Simulation summary

Calculations on NiCsC<sub>2</sub>N<sub>2</sub>Br [I4/mmm, #139] with optPBE-vdW (remark: doubtful) yield an electron effective mass m* of 0.79 m_0. Calculations on an ultrathin sheet of At<sub>2</sub>Br [C2, #5] (2 layers) with DFT (LDA) yield an electron effective mass m* of 0.55 m_0. Calculations on AgSbO<sub>2</sub> [P2<sub>1</sub>/m, #11] with DFT-r2SCAN yield an electron effective mass m* of 0.57 m_0. With TASK, we obtain for SnCa<sub>2</sub>Se<sub>4</sub> [Pbam, #55] an electron effective mass m* of 0.32 m_0. With DFT-r2SCAN, we obtain for K2Cd2STe2 [C2/m] an electron effective mass m* of 0.22 m_0. With HSE03+SOC, we obtain for In<sub>2</sub>SeS [P2/m, #10] (remark: doubtful) an electron effective mass m* of 0.30 m_0. With DFT (LDA), we obtain for BiSr<sub>3</sub>Ba<sub>3</sub>Sb<sub>2</sub>Cl<sub>3</sub> [Cm, #8] (remark: doubtful) an electron effective mass m* of 0.43 m_0. Calculations on SiGeC<sub>2</sub> [Pmn2<sub>1</sub>, #31] with GFN1-xTB (tight binding) yield an electron effective mass m* of 0.39 m_0. Calculations on RbClF [I4/mmm, #139] with vdW-DF-cx yield an electron effective mass m* of 1.78 m_0. Calculations on a sheet of SbSeO [C2] (2 layers) with rVV10 yield an electron effective mass m* of 0.53 m_0. With rVV10, we obtain for a sheet of ScInS3 [Cmc21] (1 layer) (remark: doubtful) an electron effective mass m* of 0.54 m_0. With DFT-PBEsol, we obtain for Ga<sub>5</sub>PAs<sub>4</sub> [I-4m2, #119] an electron effective mass m* of 0.04 m_0. Calculations on ZnCd<sub>4</sub>O<sub>5</sub> [R3m, #160] with DFT-HSE06 yield an electron effective mass m* of 0.17 m_0. With HLE17, we obtain for Al<sub>2</sub>SrGe<sub>2</sub>O<sub>8</sub> [P-3, #147] an electron effective mass m* of 0.54 m_0. Calculations on an ultrathin sheet of SiAsS [P-1, #2] (1 layer) with HLE17 yield an electron effective mass m* of 0.45 m_0. Calculations on BiPbO<sub>2</sub>F [P2<sub>1</sub>/m, #11] with HISS yield an electron effective mass m* of 0.54 m_0.